Simulation summary

gas-phase reaction Ti(tBu)4 → TiH(tBu)3 + Me2C=CH2 by transition-state theory on ωB97M(2)//PBE0-D3(BJ) (remark: not checked against measurements) => log10 k_uni (s⁻¹) in the high-pressure limit at 200 °C -4.6, log10 k_uni (s⁻¹) in the high-pressure limit at 300 °C -1.5, log10 k_uni (s⁻¹) in the high-pressure limit at 400 °C 0.7
α-aluminum oxide (space group R-3c), Fe_Al, net spin 5 μB at charge 0 and 4 μB at charge -1 by HISS (remark: such values missed their lab check) => vertical emission energy for radiative electron capture at charge state 0 3.72 eV, E_abs for electron photoemission to the conduction band from q = -1 (vertical) 6.13 eV, vertical optical emission energy, defect to valence band, charge -1 before capture 3.32 eV, vertical valence-band-to-defect transition energy, initial charge 0 5.72 eV
cubic silicon (Si) (space group Fd-3m), N solute atom at an Si lattice site, coherent TB on (111),, charge +1 by PBEsol on rescaled r2SCAN geometries (VASP) (remark: not checked against measurements) => E_seg at the site nearest the fault plane, negative for binding -0.004 eV, ΔE_seg (most favorable site near the fault, negative = segregation favored) -0.002 eV
a-SiO2 with 4.1 OH/nm², etch step (*O)3Si(OH) + HF(g) → (*O)3SiF + H2O(g) (HF replacing OH, with a neighbouring group of the surface as the proton's relay), at a site where one Si atom starts bonded to O at 1.59, O at 1.61, O at 1.64, O at 1.65 Å, 1.45 nm² cell by ωB97M-V//r2SCAN+rVV10 with a CCSD(T) cluster correction (remark: r2SCAN+rVV10 missed its lab check on barriers; one patch of a glass that a learned potential made; one site of one small amorphous model; the surface is metastable, as it has a lower form) => intrinsic activation energy (relative to the adsorbed reactant) 0.85 eV, transition state energy with respect to the separated reactants 0.17 eV, activation energy of the reverse reaction, measured from an intermediate 0.58 eV
amorphous 1:3:6 indium-gallium-zinc oxide, Zn atom (bonded to 4 O; to 3 O without the defect; 3.46 Å from the defect) at interstitial H (charge +1; as a hydroxyl; nearest metals Zn at 2.5 Å, In at 2.5 Å, Zn at 2.8 Å, In at 2.8 Å and Zn at 2.8 Å) by LAK on r2SCAN geometries (remark: such values missed their lab check; a learned potential made the glass) => ⁶⁷Zn quadrupole coupling C_Q (eQV_zz/h) 29.5 MHz
InGaZnO4 (amorphous, bare surface), Si atom (bonded to 4 Cl, and to O of the surface) of intact adsorbed SiCl4, coverage 0.86 per nm² by r2SCAN ΔSCF on r2SCAN+rVV10 geometries (remark: its lab check passed, but had no case like this; one small patch, and a learned potential made the glass; at best metastable, as a reacted form is lower) => Si 2p3/2 XPS binding energy referred to the vacuum level of the surface before adsorption and calibrated to a single measured peak 109.31 eV
dissociation of adsorbed CH3O into adsorbed CH3 and O on Ru(0001) by harmonic transition-state theory on RPBE//rev-vdW-DF2 => log10(k_f/s⁻¹) at 200 °C -0.3, log10(k_f/s⁻¹) at 300 °C 2.1, log10(k_f/s⁻¹) at 400 °C 3.7, lg(k_rev/s⁻¹) at 300 °C, site-normalised, unit coverages -5.3
α-hafnium by RPBE + Boltzmann transport with electron-phonon scattering (remark: the same calculation in r2SCAN missed its lab check on Hall coefficients for a constant mean free path) => ordinary R_H (B ∥ a, B → 0, 295 K) -2.25 ×10⁻¹⁰ m³/C, low-field ordinary Hall coefficient R_H at 295 K for B ∥ c 0.404 ×10⁻¹⁰ m³/C, ordinary R_H at 295 K (low-field limit, directional average, negative if electron-like) -1.36 ×10⁻¹⁰ m³/C, Hall mobility μ_H limited by electron-phonon scattering (T = 295 K, from orientationally averaged quantities) 4.7 cm² V⁻¹ s⁻¹
zinc telluride (ZnTe), Zr_Zn by HSE => highest stable charge state 2 e, minimum stable charge state -1 e
polar orthorhombic (Pca21) ZrO2 with Ba on 9.38% of the cation sites and compensating vacancies on 4.69% of the O sites, stress-free, one quasi-random Zr29Ba3O61 cell by r²SCAN (remark: the polar phase is strongly distorted) => mean static dielectric constant at fixed strain 29.1, long-axis (a) static dielectric constant, strain-clamped 26.1, constant-strain static dielectric constant, b-axis component 28.7, static relative permittivity ε_r along the polar c-axis at constant strain 32.5
slab model of the antipolar orthorhombic Pbca HfO2 (211) surface (free-standing, 5 cation layers), indexed on a 10.0 × 5.2 × 5.0 Å cell, in-plane lattice relaxed, with areas as cut, bare by r2SCAN on r2SCAN+rVV10 geometries (remark: not checked against measurements) => surface energy σ (mean of both faces) 1.34 J/m², energy above the bulk monoclinic (P21/c) polymorph 419.8 meV per cation, energy of the parent bulk crystal relative to the bulk monoclinic (P21/c) phase 44.1 meV per cation, unsigned vacuum potential jump ΔV_vac between opposite faces 0.00 eV
electron-impact ion-pair formation from gas-phase AlHFCl giving AlHCl⁺ and F⁻ by ωB97M-V//ωB97X-D3(BJ) (remark: not checked against measurements) => thermochemical threshold E_th(0 K) 10.73 eV